DFT results

Task: estimate the HISS result for the N_O defect in amorphous Ga₂O₃ (O site with O–Ga bonds of 1.90, 1.90 and 1.98 Å before defect formation, εF at the CBM, μ = ½E(N₂) and ½E(O₂)) (remark: a learned potential made the glass; not checked against measurements, and a related check on crystals missed; a single hole may be bound too weakly; one site in one model).
Answer: formation energy in charge state 0 4.66 eV

Q: What does rev-vdW-DF2 give for SiCl2N(CH3)2 adsorbed on Si-terminated tetragonal MoSi2(112) (remark: this method missed its lab check)?
A: The formation energy, gas references CH₄, NH₃, SiH₄, HCl and H₂ is -1.96 eV.

Task: estimate the HISS result for low-density a-InGaZnO₄ (5.24 g/cm³) with interstitial F (site occupied as fluoride at defect charge -1, In cations 2.27, 2.29 and 2.32 Å from F, electron chemical potential at the CBM, ½F₂ reference state) (remark: a learned potential made the glass; not checked against measurements; one site in one model).
Answer: formation energy in charge state -1 -3.78 eV

Task: estimate the r2SCAN+rVV10//rev-vdW-DF2 result for MoO2(CH3C(O)CHC(CH2)O)(acac) adsorbed on Mo(321) (acac: acetylacetonate) (remark: the same calculation in rev-vdW-DF2 missed its lab check).
Answer: formation energy relative to Mo(s), CH₄(g), H₂O(g) and H₂(g) 2.96 eV

Q: What does rev-vdW-DF2 give for CH3N(CH)CH2CN(CH3)CH3 adsorbed on Ni(111) (remark: this method missed its lab check)?
A: The formation energy E_f with respect to gaseous CH₄, NH₃ and H₂ is 5.78 eV.

Q: What does optB88-vdW//rev-vdW-DF2 give for CH3CHOH adsorbed on Ir(111) precovered with 11.6 F per nm² (1.03 nm² cell) (remark: the same calculation in rev-vdW-DF2 missed its lab check on clean surfaces)?
A: The formation energy E_f with respect to gaseous CH₄, H₂O and H₂ is -0.15 eV and the change in adsorption energy relative to the clean surface (positive = weaker binding) is -1.26 eV.

Q: What does DD-PBE0 give for substitutional N at the O site in a-InGaZnO with In:Ga:Zn = 1:2:1 (O site with d(O–Ga) = 1.88 Å, d(O–Zn) = 2.03, 2.12 Å and d(O–In) = 2.32 Å in the defect-free cell, εF at CBM, μ = ½E(N₂) and ½E(O₂)) (remark: a learned potential made the glass; not checked against measurements, and a related check on crystals missed; a single hole may be bound too weakly; one site in one model)?
A: The formation energy in charge state 0 is 4.81 eV.

Q: What does rev-vdW-DF2 give for SiHN(CH3)2 adsorbed on Si/Ti-terminated C54-TiSi2(131) (axes a < b < c) (remark: this method missed its lab check)?
A: The formation energy w.r.t. CH₄(g) + NH₃(g) + SiH₄(g) + H₂(g) is -0.44 eV.

Q: What does GGA-PBEsol give for the surface monovacancy on fcc Cu(210) (ideal truncation of the bulk crystal) (remark: not checked against measurements; this ideal face wouldn't be stable in equilibrium)?
A: The E_form vs. bulk is 0.06 eV.

Task: estimate the r2SCAN+rVV10//rev-vdW-DF2 result for (CH3)3CN adsorbed on Si-terminated Mo3Si(110) (remark: the same calculation in rev-vdW-DF2 missed its lab check).
Answer: formation energy E_f with respect to gaseous CH₄, NH₃ and H₂ 2.23 eV

Task: estimate the RPBE//rev-vdW-DF2 result for ZnCl/W(110) (remark: the same calculation in rev-vdW-DF2 missed its lab check).
Answer: formation energy referenced to solid Zn and gas-phase HCl and H₂ -1.47 eV

Q: What does HSE06 (relaxed in HSE06) give for interstitial F in amorphous In-Ga-Zn oxide (In:Ga:Zn = 2:1:1) (mean over sites, Fermi level at the conduction band minimum, against ½F2) (remark: a learned potential made the glass; not checked against measurements)?
A: The formation energy in charge state -1 is -2.97 eV.

Task: estimate the r2SCAN+rVV10//rev-vdW-DF2 result for SiF adsorbed on Co/Si-terminated CoSi2(110) (remark: the same calculation in rev-vdW-DF2 missed its lab check).
Answer: formation energy E_f with respect to gaseous HF, SiH₄ and H₂ -2.27 eV

Task: estimate the DD-PBE0 result for substitutional N on the O site in amorphous In-Zn-O (In:Zn = 2:1) (at an O site originally bonded to Zn at 1.87 Å, In at 2.04 Å, Zn at 2.05 Å, Fermi level at the conduction band minimum, against ½N2 and ½O2) (remark: a learned potential made the glass; not checked against measurements, and a related check on crystals missed; a single hole may be bound too weakly; one site in one model).
Answer: formation energy in charge state 0 4.47 eV

Task: estimate the r2SCAN meta-GGA result for a Ge vacancy near the interface of pseudomorphic Si₀.₇₅Ge₀.₂₅ on Si(001) (2.1 Å into the Si0.75Ge0.25 from interface 1, at a site bonded to 4 Si, Fermi level at the VBM of Si0.75Ge0.25, against Ge) (remark: one site in one model; not checked against measurements).
Answer: defect formation energy in charge state -2 4.47 eV

Task: estimate the RPBE//rev-vdW-DF2 result for CH3CH2CHC adsorbed on Al/Ni-terminated NiAl(110) (remark: the same calculation in rev-vdW-DF2 missed its lab check).
Answer: formation energy ΔEf with respect to gaseous CH₄ and H₂ 4.85 eV

Task: estimate the RPBE//rev-vdW-DF2 result for CH₂OH/Rh(211) (remark: the same calculation in rev-vdW-DF2 missed its lab check).
Answer: formation energy E_f with respect to gaseous CH₄, H₂O and H₂ 1.35 eV

Task: estimate the r2SCAN+rVV10//rev-vdW-DF2 result for cyclo[C(C(CH₂)(CH₃))CHCHC(CH₃)(O)CHCH]* on Ru(101̄1) (remark: the same calculation in rev-vdW-DF2 missed its lab check).
Answer: formation energy E_f with respect to gaseous CH₄, H₂O and H₂ 7.30 eV

Q: What does HISS give for substitutional F on the O site in amorphous In-Zn-O (In:Zn = 1:2) (where the host O had bonds of 1.99 Å to Zn and 2.17, 2.19 and 2.35 Å to In, Fermi level at the bottom of the conduction band, with respect to 1/2 F₂ and 1/2 O₂) (remark: a learned potential made the glass; not checked against measurements; one site in one model)?
A: The formation energy in charge state +1 is -1.17 eV and the formation energy in charge state -1 is 1.29 eV.

Q: What does optB88-vdW//rev-vdW-DF2 give for surface-bound MoN(CO) on (001)-oriented, Mo/N-terminated beta-phase Mo₂N (remark: the same calculation in rev-vdW-DF2 missed its lab check)?
A: The reaction energy of formation from solid molybdenum and the gases CH₄, H₂O, NH₃ and H₂ is 1.84 eV.

Task: estimate the optB88-vdW//rev-vdW-DF2 result for BCl₂/Co(0001) (remark: the same calculation in rev-vdW-DF2 missed its lab check).
Answer: formation energy E_f with respect to gaseous HCl, BH₃ and H₂ -2.68 eV

Q: What does HISS give for an O vacancy capturing one H in amorphous In-Zn-O (In:Zn = 1:3) (mean across sites, EF at CBM, reservoirs ½O₂ and ½H₂) (remark: a learned potential made the glass; not checked against measurements)?
A: The formation energy in charge state +1 is 3.45 eV.

Task: estimate the HSE06 (relaxed in HSE06) result for one added water molecule (whole or as two hydroxyls) in amorphous In-Ga-Zn oxide (In:Ga:Zn = 4:1:1) (at a site beside a void where it rests at charge 0 as two hydroxyls, with O bonded to In at 2.06 Å, In at 2.18 Å, and O bonded to Zn at 1.98 Å, In at 2.10 Å, Fermi level at the conduction band minimum, against water vapour) (remark: a learned potential made the glass; not checked against measurements, and a related check on crystals missed; without dispersion; one site in one model; includes a lasting rearrangement of the glass).
Answer: formation energy in charge state 0 -1.89 eV

Task: estimate the r2SCAN+rVV10//rev-vdW-DF2 result for AlH(CH₃) on the mixed aluminum/scandium-terminated Al₃Sc (111) surface (remark: the same calculation in rev-vdW-DF2 missed its lab check; some starts fell apart, so it may be short-lived).
Answer: formation energy referenced to solid aluminum and CH₄ gas -0.30 eV

Q: What does rev-vdW-DF2 give for CH₂CHCH adsorbed on Si-terminated PtSi(011) (axes b < a < c) (remark: this method missed its lab check)?
A: The formation energy ΔEf with respect to gaseous CH₄ and H₂ is 2.00 eV.

Q: What does PBEsol on r2SCAN geometries give for a neutral Ta vacancy in TaC (Fm-3m) (rich limits set by the pure elements or spontaneous vacancies, ignoring other compounds) (remark: not checked against measurements)?
A: The energy of formation at Ta-rich chemical potentials is 3.23 eV and the energy of formation at C-rich chemical potentials is 2.81 eV.

Task: estimate the r2SCAN+rVV10//rev-vdW-DF2 result for AlH(CH₃) on the Al-terminated (110) surface of Al₃Ta (remark: the same calculation in rev-vdW-DF2 missed its lab check).
Answer: formation energy referenced to solid aluminum and CH₄ gas 0.01 eV

Task: estimate the HISS result for a molecule of N₂ occupying an interstice in an amorphous oxide of In and Ga in the atomic ratio 1:2 (void-adjacent site where it sits as molecular N₂ in charge state 0, neither N bonded to a metal, EF at the CBM, relative to N₂ gas) (remark: a learned potential made the glass; not checked against measurements; without dispersion; one site in one model).
Answer: formation energy in charge state 0 1.46 eV

Task: estimate the rev-vdW-DF2 result for SiHCH₃ on the mixed cobalt/silicon-terminated CoSi (100) surface (remark: this method missed its lab check; some starts fell apart, so it may be short-lived).
Answer: formation energy E_f with respect to gaseous CH₄, SiH₄ and H₂ -0.85 eV

Q: What does r2SCAN+rVV10//rev-vdW-DF2 give for Ir(CH₂CCH₂)(CO)₃ adsorbed on Si-terminated IrSi(011) (axes b < a < c) (remark: the same calculation in rev-vdW-DF2 missed its lab check)?
A: The formation energy relative to Ir(s), CH₄(g), H₂O(g) and H₂(g) is 7.43 eV.

Q: What does HISS give for oxygen interstitial (O_i) in amorphous Ga-Zn oxide with Ga:Zn = 2:1 (site geometry at q = 0: peroxide, O(1)–Ga 1.90 Å, O(1)–Zn 2.15, 2.31 Å, O(2)–Zn 2.01, 2.04 Å, EF = EC, ½O₂ reference) (remark: a learned potential made the glass; not checked against measurements, and a related check on crystals missed; a single hole may be bound too weakly; one site in one model)?
A: The formation energy in charge state -1 is -0.88 eV.

Q: What does DD-PBE0 give for N on O's site in amorphous In-Zn oxide (In:Zn = 5:1) (mean over sites, Fermi level at the conduction band minimum, against ½N2 and ½O2) (remark: a learned potential made the glass; not checked against measurements, and a related check on crystals missed; a single hole may be bound too weakly)?
A: The formation energy in charge state 0 is 4.69 eV.